First-principles data

Compound & Space group & System & Method & Bulk modulus [GPa] \\
\hline
As1 P1 Si1 Zn1 & #9 & - & DFT (PBEsol) & 84 \\
Al1 Ga1 N2 & #156 & - & DFT (PBEsol) & 196 \\
Co2 Ga1 Ni1 & #123 & with the lattice vectors of Pt2NiGa & DFT (r2SCAN) & 65 \\
Cr1 Ru1 Ta2 & #123 & - & PET-OMat-S (machine-learned potential) & 237 \\
Ag1 Ti1 & #221 & - & PET-OMat-S (machine-learned potential) & 105 \\
Pb3 Se1 Te5 Zn3 & #10 & - & PET-OMAD-S (machine-learned potential) & 49 \\
C2 Fe1 Y1 & #129 & - & PET-OMat-S (machine-learned potential) & 167 \\
C1 S2 & #166 & - & HSE06+D3 & 4 \\
ScTaMoIr & F-43m & - & hybrid DFT (HSE06) & 216 \\
Ag2 Li7 & #162 & - & DFT (r2SCAN) & 24 \\
Cd2 Hg1 Se3 & #156 & - & DFT (PBEsol) & 52 \\
Ca2 Cd1 O3 & #71 & - & DFT (LDA) & 133 \\
Mo2 Nb1 W5 & #131 & - & PET-OMat-S (machine-learned potential) & 268 \\
Ti2Ta2Ru2Co3Ni3 & P1 & - & MACE-MPA-0 (machine-learned potential) & 213 \\
Co4 Ti3 & #139 & - & DFT (r2SCAN) & 156 \\
Co4 Sb3 Sn1 Ti8 & #8 & - & PET-OMat-S (machine-learned potential) & 114 \\